Computed values

| Compound | Symmetry | System | Method | Result |
|---|---|---|---|---|
| rhombohedral ordered Mg$_{0.4}$Cd$_{0.6}$S$_{0.8}$Te$_{0.2}$(11$\bar{2}$0) | R3m, #160 | slab thickness = 6.3 Å | r2SCAN | electron affinity 3.7 eV |
| palmierite-type Ba$_3$Nb$_2$O$_8$ | R$\bar{3}$m, #166 | Nb-site Y (YNb), sublattice concentration 1/4 | PBEsol | substitution energy E$_{sub}$ 5.3 eV |